With DFT (PBEsol), we obtain for KAgCl3 [C2/c] a shear modulus (Hill average) of 5.81 GPa, a Young's modulus (Hill average) of 15.37 GPa, a Poisson's ratio (Hill average) of 0.322, a longitudinal speed of sound in a polycrystal of 2.700 km/s, a transverse speed of sound in a polycrystal of 1.384 km/s and an elastic Debye temperature of 152.5 K. Calculations on the (110) surface of Hf2RhZn [P4/mmm] (11.6 Å film) with SevenNet-0 (machine-learned potential) yield a surface energy of 1.39 J/m². Calculations on Fr2NiCl6 [Fm-3m] with PET-MAD-S 1.6 (machine-learned potential) yield a shear modulus (Hill average) of 7.79 GPa, a Young's modulus (Hill average) of 21.11 GPa, an elastic constant C11 of 31.63 GPa, an elastic constant C12 of 20.49 GPa, an elastic constant C44 of 9.75 GPa and a Poisson's ratio (Hill average) of 0.355. With HSE06 hybrid DFT, we obtain for a (1 0 0)-oriented surface of RbLi2F3 [I4/mmm] (7.7 Å film) a theoretical smallest direct gap of 7.585 eV. Calculations on MgSbSe<sub>2</sub>I (100) [C2/m] (6.6 Å film) with GW (G0W0@PBEsol) yield a theoretical smallest direct gap of 2.428 eV. With DFT-LDA, we obtain for a slab model of the (11-20) surface of LaY<sub>4</sub>Al<sub>2</sub> (about 8 Å thick (on the ordered crystal's own axes)) a density of states within about 0.2 eV of the Fermi level of 1.287 states/eV per atom. Calculations on Cd substituting for Cu (site 1 of 2) in Cu2NiSnO4 [P2/m] (1 in 8) with PBEsol+DMFT yield a largest lasting moment of a d shell in the paramagnet of 1.891 μB and a largest instantaneous moment of a d shell of 1.924 μB. Calculations on Pb replacing Ga in In<sub>5</sub>Ga<sub>3</sub>As<sub>8</sub> [R3] (1 in 6) with r2SCAN+SOC (remark: doubtful: it includes the strain energy of another functional's geometry) yield a substitution energy of 0.85 eV. Calculations on Ta4AlC3 [P63/mmc] with DFT-LDA yield a density of states within about 0.4 eV of the Fermi level of 0.310 states/eV per atom. Calculations on the (010) surface of SrAuSbSe3 [P21/m] (6.0 Å film) with rMS-RPBEl yield an electron affinity of 3.60 eV. Calculations on F substituting for N (next to 3 Mg and 3 Ta) in Mg4Ta3MnN8 [R-3m] (1 in 16) with r2SCAN meta-GGA yield a lattice constant a of 6.149 Å, a lattice constant c of 15.32 Å, a mean distance from the doped site to its 6 nearest neighbours of 2.330 Å and a change in volume per atom of 0.602 %. With DFT (PBEsol), we obtain for MnSn (10-10) [P6/mmm] (7.7 Å film) a work function of 4.25 eV.